Calculated properties

HfTiNi2W2 (Imm2); SCAN; near-Fermi-level density of states (DOS, window half-width ≈ 0.4 eV) 1.131 states/eV per atom